Task: estimate the SCAN+rVV10 result for the (010) surface plane of HgMgS<sub>2</sub> (Cm, #8) (6.2-Å-thick slab) (remark: doubtful: it includes the strain energy of another functional's geometry).
Answer: E<sub>surf</sub> 0.56 J m-2

Q: What does optB88-vdW give for the (10-11) surface of Sc4HfN4 (R-3m) (11.0 Å film) (remark: doubtful: it includes the strain energy of another functional's geometry)?
A: The E<sub>surf</sub> is 2.56 J m-2.

Task: estimate the r2SCAN result for the (110) surface of CaScSe2 (P4/mmm) (5.6 Å film).
Answer: E<sub>surf</sub> 0.44 J m-2

Task: estimate the MEAM (force field) result for the (010) surface plane of Al<sub>2</sub>Fe<sub>3</sub> (Fdd2, #43) (12.3-Å-thick slab) (remark: doubtful: the cells may differ in a second way, such as a distortion that only some of them made, so their differences needn't come from the stated change).
Answer: E<sub>surf</sub> 1.89 J m-2